First-principles data

Q: What does r²SCAN on r²SCAN+rVV10 geometries give for the adsorbed product of the step O-H* + WF6 → O-WF5* + HF on α-quartz SiO2(10-10) surface with vicinal silanols at 7.6 per square nanometre (adsorption density 0.76 nm⁻²) (remark: the product may have lower forms)?
A: The adsorbate-induced vacuum level shift relative to the adsorbate-free surface is 0.25 eV.

Task: estimate the r²SCAN on r²SCAN+rVV10 geometries result for the adsorbed product of the step Ti(NMe2)4 → Ti(NMe2)3* + NMe2* on bare InP(110) (coverage 0.68 per nm²) (remark: the product may have lower forms).
Answer: adsorbate-induced vacuum level shift relative to the adsorbate-free surface -1.10 eV

Q: What does r²SCAN on r²SCAN+rVV10 geometries give for the adsorbed product of the step O-H* + O-GaEt2* → (O)2GaEt* + C2H6 (earlier: GaEt3 binds at O-H and loses Et as C2H6) on hydroxyl-covered (0001) face of alpha-Al2O3 bearing 15.3 bridged OH groups per square nanometre (adsorption density 0.73 nm⁻²) (remark: the product may have lower forms)?
A: The adsorbate-induced vacuum level shift relative to the adsorbate-free surface is 0.27 eV.

Task: estimate the r²SCAN on r²SCAN+rVV10 geometries result for the adsorbed product of the step O-H* + SiH(NMe2)3 → O-SiH(NMe2)2* + HNMe2 on hydroxylated wurtzite ZnO(10-10) slab with surface densities of 3.0 terminal OH, 3.0 bridging OH and 3.0 H2O per nm² (adsorption density 0.75 nm⁻²) (remark: the product may have lower forms).
Answer: adsorbate-induced vacuum level shift relative to the adsorbate-free surface -0.23 eV

Task: estimate the r²SCAN on r²SCAN+rVV10 geometries result for reacted HBr (split into Br (on Al) and H (on F)) on AlN(0001), with three F for every four top Al atoms (coverage 1.00 per nm²) (remark: the slab has an unscreened polarization field; other products may be lower).
Answer: adsorbate-induced vacuum level shift relative to the adsorbate-free surface 0.39 eV

Task: estimate the r²SCAN on r²SCAN+rVV10 geometries result for intact adsorbed TaCl5 on bare anatase-phase TiO2 (101) substrate (adsorption density 0.86 nm⁻²).
Answer: adsorbate-induced vacuum level shift relative to the adsorbate-free surface 0.71 eV

Q: What does r²SCAN on r²SCAN+rVV10 geometries give for the adsorbed product of the step O-AlMe(OiPr)* + H2O → O-Al(OH)(OiPr)* + CH4 (earlier: AlMe2(OiPr) monomer binds at O-H and loses Me as CH4) on hydroxylated monoclinic HfO2(-111), with 2.3 terminal OH and 2.3 bridging OH per nm² (coverage 0.76 per nm²) (remark: the product may have lower forms)?
A: The adsorbate-induced vacuum level shift relative to the adsorbate-free surface is -0.30 eV.

Task: estimate the r²SCAN on r²SCAN+rVV10 geometries result for the adsorbed product of the step S-H* + Hf(NMe2)4 → S-Hf(NMe2)3* + HNMe2 on Ge(100)-(2×1) with every dimer capped by one SH and one H, the SH groups aligned on one side of the row (adsorption density 0.78 nm⁻²) (remark: the product may have lower forms).
Answer: adsorbate-induced vacuum level shift relative to the adsorbate-free surface -0.76 eV

Q: What does r²SCAN on r²SCAN+rVV10 geometries give for intact adsorbed AsH3 on bare monoclinic ZrO2(-111) (coverage 0.75 per nm²)?
A: The adsorbate-induced vacuum level shift relative to the adsorbate-free surface is -0.36 eV.

Task: estimate the r²SCAN on r²SCAN+rVV10 geometries result for intact adsorbed Ti(OiPr)4 on bare β-Si3N4(0001) (coverage 0.67 per nm²) (remark: the surface is metastable, as it has a lower form).
Answer: adsorbate-induced vacuum level shift relative to the adsorbate-free surface -1.58 eV

Q: What does r²SCAN on r²SCAN+rVV10 geometries give for reacted XeF2 (split into Xe (with no bond to the surface), F (on Ga) and F (on As)) on bare (110) face of In0.5Ga0.5As (adsorption density 0.69 nm⁻²) (remark: the alloy is an ordered stand-in; other products may be lower)?
A: The adsorbate-induced vacuum level shift relative to the adsorbate-free surface is 0.20 eV.